Calculated properties

crystal, symmetry, method, result
MnSn2Se4, R-3m, r2SCAN+rVV10, net magnetic moment 0.00 μB per atom
Ag2HgSnTe2Se2, P1, HSE06+D3, volume 29.4 Å³ per atom